Calculated properties

DFT-PBEsol gives wurtzite AlN co-doped with Be (8.33% of cation sites) and Zr (8.33% of cation sites) (unstressed, disorder represented by a single Al40Be4Zr4N48 quasirandom cell) a longitudinal sound velocity v33^D of 9.55 km/s.

DFT (LDA) gives wurtzite AlN co-doped with Ca (16.7% of cation sites) and Ge (16.7% of cation sites) (unstressed, disorder represented by a single Al32Ca8Ge8N48 quasirandom cell) a longitudinal sound velocity v33^D of 9.02 km/s.

DFT-r2SCAN predicts that wurtzite-type AlN with scandium substituted on 50% of the cation sites ((0001)-oriented film at +2% biaxial strain, single Al24Sc24N48 special quasirandom structure) (remark: not checked against measurements) has a longitudinal sound velocity v33^D of 7.86 km/s.

DFT-PBEsol gives wurtzite-type Al0.75Sc0.25N with gallium substituted on 16.7% of the cation sites ((0001)-oriented film at +3% biaxial strain, single Al28Sc12Ga8N48 special quasirandom structure) (remark: not checked against measurements) a longitudinal sound velocity v33^D of 8.03 km/s.

DFT-HSE06 predicts that wurtzite GaN with Be on 25% of the cation sites and Hf on 25% of the cation sites (stress-free, one quasi-random Ga24Be12Hf12N48 cell) (remark: not checked against measurements) has a longitudinal sound velocity v33^D of 6.23 km/s.

DFT-HSE06 predicts that wurtzite GaN with Be on 25% of the cation sites and Si on 25% of the cation sites (stress-free, one quasi-random Ga24Be12Si12N48 cell) (remark: not checked against measurements) has a longitudinal sound velocity v33^D of 9.31 km/s.

DFT-HSE06 predicts that wz-Al0.67Sc0.33N with Ti and compensating vacancies on 12.5% and 4.17% of the cation lattice sites, respectively (unstressed, disorder represented by a single Al24Sc16Ti6N48 quasirandom cell) has a longitudinal sound velocity v33^D of 7.82 km/s.

DFT-PBEsol predicts that wurtzite AlN co-doped with Ca (16.7% of cation sites) and Si (16.7% of cation sites) ((0001)-oriented film at -1% biaxial strain, single Al32Ca8Si8N48 special quasirandom structure) (remark: not checked against measurements) has a longitudinal sound velocity v33^D of 9.63 km/s.